First-principles data

Ba3Pd2Zn3 (No. 63) / DFT (r2SCAN) / hyperbolic window width 0.00 eV / average interband ε₂ between 800 and 2500 nm 35
MgCdMnTe3 (No. 156) / r²SCAN+rVV10 / in-plane (ab) hole effective mass 0.61 mₑ / mh* along c 4.6 mₑ